Task: estimate the DFT-PBEsol result for NbO4V (space group Cmmm, orthorhombic) (on the lattice of TaNbO4).
Answer: near-Fermi-level density of states (DOS, window half-width ≈ 0.2 eV) 0.530 states/eV per atom, spin polarization near the Fermi level 78.04 % and max. atomic spin moment m_s 1.433 Bohr magnetons

Q: What does HSE06@PBE give for BaO6SrZr2 (space group Amm2, orthorhombic) (started as Cm)?
A: The calculated E_gap is 5.07 eV.